{"formula": "tetragonal Ga2S2Te", "sg": "I4_1md", "case": "As(Te) center, 1 in 6", "xc": "hybrid DFT (HSE06)", "computed HOMO-LUMO gap [eV]": 1.499, "total magnetization of the cell [μB]": 1, "highest spin moment of any atom [μB]": 0.458}